Calculated properties

Task: estimate the rev-vdW-DF2 result for Zr(NEtMe)4 adsorbed on Mo(110), with half a layer of O in threefold hollows (2×1) (coverage 0.55 per nm², intact) (remark: at best metastable, as a reacted form is lower in r2SCAN+rVV10).
Answer: shortest bond from adsorbate Zr to surface O 2.30 Å

Q: What does r²SCAN+rVV10 give for α-cristobalite SiO2(101) (4.9 single silanols per nm²) with adsorbed ZrF4 (coverage 0.61 per nm², intact)?
A: The shortest bond from adsorbate Zr to surface O is 2.40 Å, the shortest H···F hydrogen-bond distance (surface O-H donor) is 1.68 Å and the largest Zr-F bond length change, adsorbed minus free molecule is 0.082 Å.